DSH+SOC gives trigonal LaY$_{2}$LuO$_{6}$ (P3m1, No. 156) (-1% biaxial strain in the (0001) plane) a calculated energy band gap of 6.68 eV.
HSE06 hybrid DFT predicts that Cd2Zr3O8 (C2/m) (-1.6% uniaxial strain along [001]) has a calculated energy band gap of 4.87 eV.
HSE06 hybrid DFT predicts that Ga2AlP2As (I-4m2) (at 1 GPa) has a calculated energy band gap of 2.12 eV.
vdW-DF-C09 gives trigonal SrLaAg$_{2}$Ga$_{2}$ (P$\bar{3}$m1, No. 164) (remark: doubtful: it relaxed to a cell whose proportions differ from the given one's by over 8%) a calculated energy band gap of 0.00 eV.
r2SCAN meta-GGA gives Zr3Ir6FeCo2 (C2/m) (remark: not the ground state; doubtful: it relaxed to a cell whose proportions differ from the given one's by over 8%) a calculated energy band gap of 0.00 eV.
DFT (PBEsol) gives orthorhombic Co$_{5}$Ge (Amm2, No. 38) (remark: doubtful: it relaxed to a cell whose proportions differ from the given one's by over 8%) a calculated energy band gap of 0.00 eV.
SCAN gives cubic Cu$_{2}$Pt (Fd$\bar{3}$m, No. 227) a calculated energy band gap of 0.00 eV.
MN12-SX predicts that SrPbCu2As2 (P-3m1) has a calculated energy band gap of 0.00 eV.